Si-for-C substitution in the near-interface region of SiO2 on polar-oriented 4H-SiC, 0.4 Å into the 4H-SiC from interface 2, the C face, (000-1), of 4H-SiC against SiO2, at a site bonded to 4 Si by HSE06 (remark: one site in one model; a metastable level; includes a wider rearrangement of the stack; not converged with the cell's size; this method missed its lab check; includes rebonding) → Franck–Condon level for -2 → -1 above the valence band top of 4H-SiC 1.74 eV, E_rel (q: -2 → -1, after the vertical transition) 1.05 eV, 1D configuration coordinate offset ΔQ, charge states -1/-2 12.0 amu^½ Å